DFT results

CH2 adsorbed on Rh(111) precovered with 1.9 (Cp) per nm², 1.57 nm² cell
functional: rev-vdW-DF2
shortest interfacial C–Rh bond, adsorbate C to surface Rh: 2.02 Å
shortest interfacial H–Rh bond, adsorbate H to surface Rh: 1.80 Å
longest C–H bond in the adsorbed species: 1.21 Å